Computed values

According to PET-OMat-S (machine-learned potential), the (110) surface of CSi2 (space group Imma) (6.4 Å film) has an E_surf of 1.2 J/m². According to DFT (PBE), the PtPdSi2(010) surface (space group P2_1/m) (7.2 Å thick) has an E_surf of 1.4 J/m². According to optB88-vdW, HfSTe (space group P3m1) has a density of states within about 0.4 eV of the Fermi energy of 0.167 states/eV per atom. According to DFT (PBE), the tetragonal WSi2(001) surface (space group I4/mmm) (11.7 Å thick) has a density of states within about 0.2 eV of the Fermi energy of 0.500 states/eV per atom.